DFT results

Calculations on H at an interstitial site in amorphous In-Ga-Zn oxide (In:Ga:Zn = 2:1:3 at. ratio) (162-atom cell, configuration 4, Fermi energy at the conduction band edge, ½H2 reference) with HISS (remark: a learned potential made the glass; not checked against measurements) yield a formation energy at the most stable site (charge +1) of -1.15 eV and a formation energy at the most stable site (charge -1, counting only the hydride at -1) of 0.49 eV.
Calculations on the reaction As-As + H2O → As-OH + H-As of one molecule with one As-As bond in glassy As2Se3 (lowest among the bonds of this kind examined) with r²SCAN+rVV10 (remark: this method missed its lab check on reaction energies; a learned potential made the glass) yield a reaction energy (from the free gas and the empty glass, negative if favourable) of 0.28 eV.
With RPBE + harmonic transition-state theory on rescaled r²SCAN geometries and vibrations, we obtain for migration of the H interstitial in NiSi (Pnma, no. 62) (tunneling neglected, along the fastest direction [010], p(H2) = 1 bar, assuming a dilute solution and no compound formation) (remark: not checked against measurements) a log10 of the permeability in atoms/(m s) (100 °C) of 0.2, a log10 of the permeability in atoms/(m s) (400 °C) of 8.7 and a log10 of the permeability in atoms/(m s) (800 °C) of 12.7.
Calculations on an O atom (bonded to 2 Si at 1.64 to 1.66 Å with an angle of 130°; 2.5 Å from the defect's centre; 0.9 Å into the amorphous SiO2 from the interface) at interstitial H (charge +1; 1.2 Å into the Si from the interface) in a stack of SiO2/Si(110) with HSE06 (remark: one small model of the interface; includes a wider rearrangement of the stack) yield an intrinsic-atomic-orbital (IAO) charge of O (ground state) of -0.88 e.